## 2-atom Ti cluster on the β-Si3N4(10-10) surface terminated by 4.5 NH2 and 4.5 NH per nm², energetically preferred flat adsorption geometry
r2SCAN+rVV10 results
remark: the flat form isn't level
closest Ti···Ti contact within the cluster: 2.05 angstrom
d_min to surface N: 2.25 angstrom
cluster net charge from Bader analysis: 0.43 e
Σm_Hirshfeld over the cluster atoms (spin only): 1.8 Bohr magnetons
adhesion energy relative to the free cluster frozen in its supported geometry (positive = bound): 2.43 eV